Computed values

| Crystal | Space group | Case | Functional | Remark | Result |
|---|---|---|---|---|---|
| SnSi11 | C222 | biaxially strained by -1.5% in the (001) plane | DFT (PBEsol) | doubtful | energy relative to the unstrained cell 5.278 meV/atom |
| Mg5Zn2O7 | C2/m | +4.5% uniaxial strain along [010], other dimensions held | rigid-ion Morse (force field) | - | energy relative to the unstrained cell 14.44 meV/atom; uniaxial stress, positive in tension 9.852 GPa |
| Hg11Ga4P4Cl16 | C2/m | uniaxial [001] strain of -1% | PET-OMAD-S (machine-learned potential) | - | energy relative to the unstrained cell 0.247 meV/atom; uniaxial stress, positive in tension -0.233 GPa |
| zinc-blende aluminum monophosphide | - | +3% strain along [001], no Poisson relaxation | GFN1-xTB (tight binding) | - | energy relative to the unstrained cell 5.919 meV/atom; uniaxial stress, positive in tension 2.915 GPa |
| Bi2RuFeO6 | R3 | biaxially strained by -2% in the (0001) plane | PET-OMat-S (machine-learned potential) | - | energy relative to the unstrained cell 7.183 meV/atom; mean in-plane stress, positive in tension -4.325 GPa |
| Fe3SnGe | R3m | biaxially strained by -1.5% in the (0001) plane | MACE-MPA-0 (machine-learned potential) | - | energy relative to the unstrained cell 5.541 meV/atom; mean in-plane stress, positive in tension -4.134 GPa |
| FeCoNi2 | Pmmm | -3% biaxial strain in the (001) plane, other dimensions held | SevenNet-l3i5 (machine-learned potential) | - | energy relative to the unstrained cell 30.71 meV/atom; mean in-plane stress, positive in tension -16.73 GPa |
| BaPbTi2O6 | P4/mmm | under biaxial strain of +2% in the (110) plane, other dimensions fixed | DFT (PBEsol) | - | energy relative to the unstrained cell 12.43 meV/atom; mean in-plane stress, positive in tension 8.043 GPa |
| SnSi5C6 | P3m1 | biaxially strained by +1.5% in the (10-10) plane | PET-MAD-S 1.6 (machine-learned potential) | - | energy relative to the unstrained cell 7.368 meV/atom; mean in-plane stress, positive in tension 6.833 GPa |
| CoCu3 | R-3m | biaxially strained by -3% in the (11-20) plane | MEAM (force field) | - | energy relative to the unstrained cell 17.94 meV/atom; mean in-plane stress, positive in tension -8.244 GPa |
| OsFeNi6 | C2/m | -3% biaxial strain in the (001) plane | MACE-MPA-0 (machine-learned potential) | - | energy relative to the unstrained cell 27.31 meV/atom; mean in-plane stress, positive in tension -13.01 GPa |
| Ba4As3 | I-43d | -1.5% uniaxial strain along [001] | PET-OMat-S (machine-learned potential) | - | energy relative to the unstrained cell 1.287 meV/atom; uniaxial stress, positive in tension -0.763 GPa |
| HgZnSSe | P3m1 | under biaxial strain of -3.6% in the (10-10) plane, other dimensions fixed | MACE-MPA-0 (machine-learned potential) | - | energy relative to the unstrained cell 27.76 meV/atom; mean in-plane stress, positive in tension -5.150 GPa |
| Cr2Nb2C3Si | P3m1 | biaxially strained by -0.5% in the (0001) plane | PET-OMat-S (machine-learned potential) | - | energy relative to the unstrained cell 0.553 meV/atom; mean in-plane stress, positive in tension -1.572 GPa |
| LiCu2F5 | Cmcm | +2.4% strain along [001], no Poisson relaxation | MACE-MPA-0 (machine-learned potential) | - | energy relative to the unstrained cell 1.872 meV/atom; uniaxial stress, positive in tension 1.907 GPa |
| Cd2ZnSe3 | I-4m2 | biaxially strained by +3% in the (001) plane | PET-OMat-S (machine-learned potential) | - | energy relative to the unstrained cell 7.292 meV/atom; mean in-plane stress, positive in tension 1.393 GPa |
| MnFe2Co4Ni5 | Pmm2 | biaxially strained by +0.8% in the (001) plane | MEAM (force field) | - | energy relative to the unstrained cell 1.089 meV/atom; mean in-plane stress, positive in tension 1.921 GPa |
| W2MoS6 | - | sheet, -0.5% biaxial strain in its plane | Stillinger-Weber (force field) | - | energy relative to the unstrained cell 0.656 meV/atom; mean in-plane stress, positive in tension -0.758 N/m |
| TiSn3S4Se4 | Cm | uniaxial [100] strain of -1.5% | DFT (PBEsol) | - | energy relative to the unstrained cell 1.123 meV/atom; uniaxial stress, positive in tension -0.906 GPa |
| anhydrite (anhydrous calcium sulfate) | - | uniaxial [100] strain of -0.8% | DFT (PBEsol) | - | energy relative to the unstrained cell 0.446 meV/atom; uniaxial stress, positive in tension -0.998 GPa |
| stannite copper cadmium tin selenide | I-42m | biaxially strained by -0.8% in the (001) plane | PET-OMAD-S (machine-learned potential) | - | energy relative to the unstrained cell 0.532 meV/atom; mean in-plane stress, positive in tension -0.437 GPa |
| Ba2TiSnO6 | P4/mmm | biaxially strained by -2.25% in the (001) plane | DFT (PBEsol) | - | energy relative to the unstrained cell 15.74 meV/atom; mean in-plane stress, positive in tension -8.542 GPa |
| Li16Ta2N8O | R-3 | under biaxial strain of +1.5% in the (0001) plane, other dimensions fixed | MACE-MPA-0 (machine-learned potential) | - | energy relative to the unstrained cell 2.761 meV/atom; mean in-plane stress, positive in tension 2.845 GPa |
| Sn2PtSe6 | P-3m1 | -1.2% uniaxial strain along [11-20] | PET-MAD-S 1.6+D3(BJ) (machine-learned potential) | - | energy relative to the unstrained cell 1.068 meV/atom; uniaxial stress, positive in tension -1.202 GPa |